| compound | case | functional | remark | energy of segregation from the centre of the film (negative if favourable) [eV per Sc] |
|---|---|---|---|---|
| freestanding (110)-oriented rutile GeO$_2$ (P42/mnm) film 6 cation layers thick | p(2×1), clean surfaces, 2 substitutional Sc at Ge sites with 1 O vacancy per 36 Å² cell, dopants in the surface cation layer | r2SCAN on r2SCAN+rVV10 geometries | the same calculation in r2SCAN+rVV10 missed its lab check | -1.356 |